Calculated properties

r2SCAN run on karrooite (magnesium dititanate) (Cmcm, #63), point defect As_Mg, substitution level 1/6 finished: lattice constant a = 3.743 Å, lattice constant b = 9.774 Å, lattice constant c = 10.07 Å, mean distance from the doped site to its 6 nearest neighbours = 2.180 Å, change in volume per atom = 1.380 %